Calculated properties

HgO$_{4}$Pt$_{3}$ (space group Cmmm) by r2SCAN => cell volume per atom 13.9 A^3/atom
LiReNF5 (space group P-1) by r2SCAN => ΔE$_{f}$ -2.26 eV atom⁻¹
Bi$_{4}$LiMg$_{4}$Pr (space group P3m1) by r2SCAN (remark: 4f moments left out) => total magnetic moment per atom 0.00 μ_B/atom
BaLi$_{2}$MgO$_{8}$P$_{2}$ (space group P$\bar{3}$) by HSE06 => cell volume per atom 11.2 A^3/atom
Mg$_{4}$Se$_{5}$Sr (space group R$\bar{3}$m) by r2SCAN => mass density 4.30 g/cc, cohesive energy per atom 3.73 eV atom⁻¹
AlGe$_{2}$Yb$_{2}$ (space group P4/mbm) by r2SCAN => compression modulus 70 GPa
KCdCl3 (space group Pnma) by r2SCAN+rVV10 => total magnetic moment per atom 0.00 μ_B/atom
aluminium monoselenide (AlSe) (space group P6$_{3}$/mmc), non-spin-polarized by r2SCAN+rVV10 => cell volume per atom 25.0 A^3/atom
N$_{4}$OTi$_{4}$ (space group I4/m), non-spin-polarized by PBE => mass density 4.78 g/cc, cohesive energy per atom 6.87 eV atom⁻¹, total DOS at the Fermi energy 0.26 per eV per atom
Cs$_{2}$F$_{6}$Te (space group R3m) by HSE06 => computed band gap 5.61 eV
Cs$_{3}$NiO$_{2}$ (space group Pnnm) by r2SCAN+rVV10 (remark: the magnetic order is undecided) => maximum magnetic moment on an individual atom 0.82 Bohr magnetons, magnetic polarization J 0.00 T, energy gain of the FM state over the most stable alternative spin configuration -0.6 meV per magnetic atom
lead bismuth oxyiodide (PbBiO$_{2}$I) (space group Cmcm) by HSE06 => cell volume per atom 22.8 A^3/atom